DFT results

PBEsol0 run on Zn₂HfSnO₆ (R3, No. 146) finished: bulk modulus B0 = 183 GPa
PET-OMAD-S (machine-learned potential) run on Mg₂Lu₂Zr (I4/mmm, No. 139) finished: bulk modulus B0 = 47 GPa
HSE12s run on Ca₂AgGa (Fm3̄m, No. 225) finished: bulk modulus B0 = 37 GPa
PET-OMAD-S (machine-learned potential) run on HfSi (Cmcm) finished: bulk modulus B0 = 142 GPa
PET-OMAD-S (machine-learned potential) run on In3Al2NSb4 (R3m) finished: bulk modulus B0 = 50 GPa
PET-OMat-S (machine-learned potential) run on MgSc₂Ga (P4/mmm, No. 123) (remark: doubtful: it relaxed to a cell whose proportions differ from the given one's by over 8%) finished: bulk modulus B0 = 62 GPa
PET-OMat-S (machine-learned potential) run on Ta₂CrTiMn₂ (C2/m, No. 12) finished: bulk modulus B0 = 211 GPa
HISS run on V₂MoFe (Fm3̄m, No. 225) finished: bulk modulus B0 = 251 GPa
MACE-MPA-0 (machine-learned potential) run on Ni₃In₂Sb (P6/mmm, No. 191) finished: bulk modulus B0 = 102 GPa
MACE-MPA-0 (machine-learned potential) run on B2NP (Pmn21) finished: bulk modulus B0 = 175 GPa
HSE06 run on NbPdCu₄ (F4̄3m, No. 216) finished: bulk modulus B0 = 173 GPa
AFQMC run on RbKF₂ (Fm3̄m, No. 225) finished: bulk modulus B0 = 44 GPa